N at the O site near the SiO2-on-Al0.25Ga0.75N polar-face interfaces, 1.3 Å into the amorphous SiO2 from interface 1, the metal face, (0001), of Al0.25Ga0.75N against SiO2, at a site bonded to 1 Ga + 2 Si
functional: DFT-HSE06
remark: one site in one model; this method missed its lab check
defect transition level above the valence band of Al0.25Ga0.75N for charge 0 → -1, without lattice relaxation after the transition: 2.84 eV
reorganization energy in the final charge state, q = 0 → -1: 1.20 eV
defect transition level above the valence band of Al0.25Ga0.75N for charge -1 → 0, without lattice relaxation after the transition: 0.61 eV
reorganization energy in the final charge state, q = -1 → 0: 1.04 eV
mass-weighted displacement ΔQ between charge states 0 and -1: 2.2 amu^½ Å